Calculated properties

* amorphous multicomponent oxide with In, Ga and Zn cations in a mole ratio of 2:3:1, In atom (bonded to 5 O; 2.82 Å from the defect) at interstitial H (charge +1; as a hydroxyl; nearest metals Ga at 2.4 Å, Zn at 2.8 Å, In at 2.8 Å, In at 3.4 Å and In at 3.5 Å): LAK on r2SCAN geometries (remark: such values missed their lab check, which had only other elements; a learned potential made the glass) quadrupole coupling C_Q of ¹¹⁵In 175 MHz
* amorphous In-Ga-Zn oxide (In:Ga:Zn = 5:1:3), In atom (bonded to 6 O; 2.70 Å from the defect) at interstitial H (charge +1; as a hydroxyl; nearest metals Zn at 2.3 Å, In at 2.6 Å, In at 2.7 Å, In at 2.7 Å and Zn at 3.0 Å): HSE06 on r2SCAN geometries (remark: such values missed their lab check, which had only other elements; a learned potential made the glass) quadrupole coupling C_Q of ¹¹⁵In -115 MHz
* amorphous InGaZnO4 of low density (5.24 g/cm³), In atom (bonded to 6 O; 3.58 Å from the defect) at an O vacancy holding one H (charge -1; as H on metal; the missing O was bonded to 1 In, 1 Ga and 1 Zn; nearest metals Ga at 1.7 Å, Zn at 1.9 Å, Zn at 2.9 Å, In at 3.2 Å and In at 3.6 Å): HSE06 on r2SCAN geometries (remark: such values missed their lab check, which had only other elements; a learned potential made the glass; it may ionize in a larger cell; metals trap two of the electrons, and in HSE06 such forms are almost never as stable as charge +1; the sign means little, as η is near 1) quadrupole coupling C_Q of ¹¹⁵In -189 MHz
* amorphous multicomponent oxide with In, Ga and Zn cations in a mole ratio of 4:1:1, In atom (bonded to 5 O; to 6 O without the defect; 2.40 Å from the defect) at an O vacancy (charge 0; the missing O was bonded to 2 In and 2 Ga; nearest metals Ga at 1.5 Å, Ga at 1.7 Å, In at 2.3 Å, In at 2.4 Å and Ga at 3.4 Å): HSE06 on r2SCAN geometries (remark: such values missed their lab check, which had only other elements; a learned potential made the glass; the structure isn't a minimum in HSE06) quadrupole coupling C_Q of ¹¹⁵In 263 MHz
* amorphous form of In2O3, In atom (bonded to 6 O; to 5 O without the defect; 3.74 Å from the defect) at interstitial H (charge +1; as a hydroxyl; nearest metals In at 2.5 Å, In at 2.6 Å, In at 2.7 Å, In at 2.7 Å and In at 2.7 Å): LAK on r2SCAN geometries (remark: such values missed their lab check, which had only other elements; a learned potential made the glass) quadrupole coupling C_Q of ¹¹⁵In -164 MHz
* In-Ga-O in the amorphous phase (In:Ga at. ratio 2:1), In atom (neighbours O at 2.05, 2.08, 2.15, 2.17 and 2.25 Å; nearest metal Ga at 3.01 Å; 2.56 Å from the defect) at interstitial H (charge +1; as a hydroxyl; nearest metals In at 2.5 Å, In at 2.6 Å, Ga at 2.6 Å, In at 2.6 Å and In at 2.7 Å): LAK on r2SCAN geometries (remark: such values missed their lab check, which had only other elements; a learned potential made the glass) quadrupole coupling C_Q of ¹¹⁵In 356 MHz, field-gradient asymmetry η 0.38
* amorphous multicomponent oxide with In, Ga and Zn cations in a mole ratio of 4:2:3, In atom (with a share of the trapped electrons; neighbours O at 2.09, 2.21, 2.23, 2.35 and 2.44 Å; nearest metal In at 2.84 Å; 2.16 Å from the defect) at an O vacancy (charge 0; the missing O was bonded to 2 In and 2 Zn; nearest metals In at 1.7 Å, In at 2.2 Å, Zn at 2.2 Å, Zn at 2.6 Å and In at 3.4 Å): r2SCAN (remark: such values missed their lab check, which had only other elements; a learned potential made the glass) quadrupole coupling C_Q of ¹¹⁵In -221 MHz, field-gradient asymmetry η 0.86
* amorphous multicomponent oxide with In, Ga and Zn cations in a mole ratio of 2:1:1, In atom (bonded to 5 O; 3.36 Å from the defect) at interstitial H (charge +1; as a hydroxyl; nearest metals Zn at 2.3 Å, In at 2.6 Å, In at 2.7 Å, In at 2.9 Å and In at 2.9 Å): LAK on r2SCAN geometries (remark: such values missed their lab check, which had only other elements; a learned potential made the glass; the sign means little, as η is near 1) quadrupole coupling C_Q of ¹¹⁵In -150 MHz
* amorphous multicomponent oxide with In, Ga and Zn cations in a mole ratio of 3:1:1, In atom (bonded to 5 O; 3.20 Å from the defect) at an O vacancy holding two H (charge +2; as one H on metal and a hydroxyl; the missing O was bonded to 3 In and 1 Ga; nearest metals Ga at 1.7 Å, In at 2.3 Å, In at 2.6 Å, In at 2.9 Å and In at 3.3 Å): r2SCAN (remark: such values missed their lab check, which had only other elements; a learned potential made the glass) quadrupole coupling C_Q of ¹¹⁵In 240 MHz, field-gradient asymmetry η 0.40
* amorphous multicomponent oxide with In, Ga and Zn cations in a mole ratio of 10:1:1, In atom (bonded to 5 O; to 6 O without the defect; 2.22 Å from the defect) at an O vacancy (charge +2; the missing O was bonded to 3 In; nearest metals In at 1.9 Å, In at 2.2 Å, In at 2.6 Å, In at 3.5 Å and In at 3.7 Å): HSE06 on r2SCAN geometries (remark: such values missed their lab check, which had only other elements; a learned potential made the glass; the structure isn't a minimum in HSE06; includes a lasting rearrangement of the glass) quadrupole coupling C_Q of ¹¹⁵In -167 MHz
* amorphous multicomponent oxide with In, Ga and Zn cations in a mole ratio of 3:1:2, In atom (bonded to 5 O at 2.04 to 2.23 Å), quenched sample no. 7, free of defects: r2SCAN with semicore states (remark: such values missed their lab check, which had only other elements; a learned potential made the glass) quadrupole coupling C_Q of ¹¹⁵In 264 MHz
* In-Ga-O in the amorphous phase (In:Ga at. ratio 1:2), In atom (neighbours O at 2.11, 2.15, 2.20, 2.31 and 2.63 Å; H at 1.75 Å; nearest metal Ga at 3.10 Å; 1.75 Å from the defect) at interstitial H (charge -1; as H on metal; nearest metals In at 1.8 Å, In at 2.0 Å, Ga at 2.8 Å, In at 3.0 Å and In at 3.6 Å): r2SCAN (remark: such values missed their lab check, which had only other elements; a learned potential made the glass; usually not the lowest form at this charge; includes a lasting rearrangement of the glass; the sign means little, as η is near 1) quadrupole coupling C_Q of ¹¹⁵In -368 MHz, field-gradient asymmetry η 0.95